Computed values

Task: estimate the LAK on r2SCAN geometries result for InP (F-43m) at 6.25% Bi occupancy of the P site (1.2×10²¹ Bi atoms per cm³) (neutral dopants in a periodic supercell, lattice constants fixed at the undoped r2SCAN+rVV10 values, without SOC) (remark: not checked against measurements).
Answer: number of free carriers per dopant atom in the host bands 0.00

Q: What does TASK on r2SCAN geometries give for Tl-substituted β-Ga2O3 (C2/m, Tl on Ga sites, Tl/(Tl+Ga) = 8.33 at.%, 3.2×10²¹ cm⁻³) (periodically repeated neutral dopants, site with 6 O neighbors and point symmetry m, r2SCAN lattice constants of the pristine host, no SOC) (remark: not checked against measurements)?
A: The number of free carriers per dopant atom in the host bands is 0.00.

Task: estimate the TASK on r2SCAN geometries result for 4H-SiC (P63mc) with a substitutional Te concentration of 1.3×10²¹/cm³ (2.78% of C lattice sites) (periodic array of neutral dopants, site beside 4 Si (hexagonal), at the undoped r2SCAN lattice, site symmetry m, no spin-orbit coupling) (remark: not checked against measurements; another form is close in energy, and other methods may prefer it; one dopant per cell can't show mixed charge states).
Answer: number of free carriers per dopant atom in the host bands 0.00

Task: estimate the DFT (r2SCAN) result for Mo-substituted β-Ga2O3 (C2/m, Mo on Ga sites, Mo/(Mo+Ga) = 4.17 at.%, 1.6×10²¹ cm⁻³) (neutral dopant in a periodic supercell, site coordinated by 6 O, undoped r2SCAN lattice parameters, without SOC) (remark: not checked against measurements; one dopant per cell can't show mixed charge states).
Answer: number of free carriers per dopant atom in the host bands 0.00

Task: estimate the LAK on r2SCAN geometries result for SiGe (F-43m) with C on 1.56% of the Ge sites (3.7×10²⁰ cm⁻³) (ordered alloy, periodic array of neutral dopants, at the undoped r2SCAN lattice, no spin-orbit coupling) (remark: not checked against measurements).
Answer: number of free carriers per dopant atom in the host bands 0.00

Task: estimate the TASK on r2SCAN geometries result for β-Ga2O3 (C2/m) with Mo on 1.67% of the Ga sites (6.3×10²⁰ cm⁻³) (periodic array of neutral dopants, site beside 6 O, at the undoped r2SCAN lattice, no spin-orbit coupling) (remark: not checked against measurements; one dopant per cell can't show mixed charge states).
Answer: number of free carriers per dopant atom in the host bands 0.00

Task: estimate the LAK on r2SCAN geometries result for 4H-SiC (P63mc) with Bi on 6.25% of the C sites (3.0×10²¹ cm⁻³) (periodic array of neutral dopants, site beside 4 Si (hexagonal), at the undoped r2SCAN lattice, site symmetry 3m, no spin-orbit coupling) (remark: not checked against measurements; another form is close in energy, and other methods may prefer it; one dopant per cell can't show mixed charge states).
Answer: number of free carriers per dopant atom in the host bands 0.00

Task: estimate the HSE06 on r2SCAN geometries result for ZnO (P63mc) with Sr on 2.78% of the Zn sites (1.2×10²¹ cm⁻³) (periodic array of neutral dopants, at the undoped r2SCAN lattice, no spin-orbit coupling) (remark: not checked against measurements).
Answer: number of free carriers per dopant atom in the host bands 0.00, calculated host Eg without dopants 2.514 eV and energy separation of filled and empty bands in the doped crystal at the calculated k-points 2.587 eV